1. reconstructed m-HfO$_2$(001) (initially bare) with 0.9 O→S substitutions per nm², recoil ejection of HfS from the surface, HfS kicked as a unit along the outward surface normal, shared ligands included, bound by 5 Hf-O and 2 S-Hf bonds, Hf 0.88 Å below the topmost atom, 1.06 nm² supercell, T = 0 K: HSE06 on r2SCAN geometries (remark: not checked against measurements) frozen-atom removal energy (to take neutral HfS far away with every atom frozen) 23.25 eV
2. 4H-silicon carbide, Mg substitutional on Si paired with a Si antisite on the C site, 4H polytype, charge +3, Cs symmetry, local vibrational mode: the 3rd highest of 4, mostly of atoms other than the defect's Si, in a phonon gap: DFT-r2SCAN (remark: its lab check passed, but had no case like this) isotope shift of the harmonic wavenumber (¹³C in place of ¹²C at a C 1.97 Å from the defect's Si) -11.1 cm-1
3. ordered Hf$_{0.5}$Zr$_{0.5}$O$_2$ (Pc, monoclinic), C substitutional on O paired with a Sc substitutional on Hf, polar orthorhombic phase, Hf and Zr in alternate (001) planes, charge +2, spin 1/2, on the O site with 1 Hf and 2 Zr at a mean 2.11 Å, about C1 symmetry, nucleus: Hf with 7 O at 2.02 to 2.30 Å and 1 C at 2.66 Å, 2.66 Å from the atom with the most spin: DFT-HSE06 net spin on the atom (in its Voronoi cell) 0.000 electrons, net d spin on the atom (in its PAW sphere) -0.001 electrons
4. amorphous indium-gallium oxide (1:5 In:Ga), O atom (bonded to 1 In and 2 Ga; 2.66 Å from the defect) at interstitial H (charge -1; as H on metal; nearest metals Ga at 1.5 Å, In at 2.2 Å, Ga at 2.7 Å, Ga at 3.1 Å and Ga at 3.2 Å): LAK on r2SCAN geometries (remark: such values missed their lab check; a learned potential made the glass; usually not the lowest form at this charge) quadrupole coupling C_Q of ¹⁷O 4.45 MHz
5. 2×1-reconstructed (100) face of silicon with one hydrogen atom chemisorbed on every dimer atom, band of the Si-H stretch of SiH bonded to three Si (the higher in wavenumber of 2 such; 2 modes per cell) at the reacting site after the step Si-H* + Mo(NtBu)2(NMe2)2 → Si-Mo(NtBu)2(NMe2)* + HNMe2, cell area 1.2 nm²: r2SCAN+rVV10 (remark: not checked against measurements; the product may have lower forms) infrared intensity (per cell, field normal to the surface) 16 km/mol
6. an extra B atom in amorphous Ti37Al27C36, mean over cells, without zero-point energy: RPBE on rescaled r2SCAN geometries (remark: not checked against measurements; a most stable site has a host atom moved to another place, and a lower one may have been missed; for H in metallic glasses such barriers are mostly above the measured ones; a learned potential made the glass) activation energy of diffusion 2.26 eV
7. the reaction CCCH2O* → CCCHO* + H* on Ir(100): r2SCAN+rVV10//rev-vdW-DF2 (remark: not checked against measurements) reaction energy (each species adsorbed separately) -0.47 eV
8. a-Al$_2$O$_3$ (7.2 OH/nm²), C atom (bonded to 3 H and C; one of 4 alike) of intact adsorbed Si(OEt)4, at a coverage of 0.45/nm²: r2SCAN on r2SCAN+rVV10 geometries (remark: one small patch, and a learned potential made the glass; the surface is metastable, as it has a lower form) Bader charge of C (ground state) 0.10 e, Bader charge of C (with the core hole, counting its charge) -1.14 e, adsorbate's gain of Bader electrons with the core hole (which overstates the charge transfer) 0.07, range of the initial-state C 1s shifts over the like atoms (highest less lowest) 0.36 eV
9. aluminum nitride (AlN), O substitutional on N paired with the H interstitial, net spin moment: 1 μB for charge +1, 0 μB for charge 0: HISS + one-dimensional multiphonon theory with HSE06 coupling (remark: one charge is never the lowest (negative U); other routes probably dominate; such values missed their lab check badly, and real capture can be far faster) direct multiphonon capture cross-section at 300 K (electron capture at charge +1) 4.8e-23 cm²
10. outward diffusion of F at the Rh(110) surface, 1.6 F atoms/nm², from its most stable site up to 2.15 Å deep to that on the surface: rev-vdW-DF2 (remark: not checked against measurements; a host atom moved far off its site; the saddle leads to a state with a displaced host atom) overall barrier (without zero-point energy) 0.48 eV, zero-point correction to the barrier -0.02 eV, rate prefactor (300 °C) 5e+12 s⁻¹
11. the aqueous cleavage of the Ge-Si bond of Ge(SiH3)2(OH)-SiH3 (a cluster model of SiGe) by NH2O⁻, 3 further explicit waters, etchant at 1 mol/L, associative path: r2SCAN-D4/SMD//B3LYP-D4 (remark: this method missed its lab check; no saddle was found, so a constrained structure stands in for it) Gibbs energy of the second transition state relative to the separated reactants (Ge-Si breaks, 25 °C) 92.0 kJ/mol
12. NH$_2$/NH-terminated β-Si$_3$N$_4$(0001) (6.0 NH$_2$/nm², 6.0 NH/nm²), etch step (*N)2(*NH)SiH + HF(g) → (*N)2SiHF···*NH2 (HF adding across the Si-N back bond (to *NH)), 1.50 nm² surface cell: HSE06-D3(BJ)//r2SCAN+rVV10 with a ωB97M-V cluster correction (remark: not checked against measurements) adsorption energy before reaction (negative if bound) -0.74 eV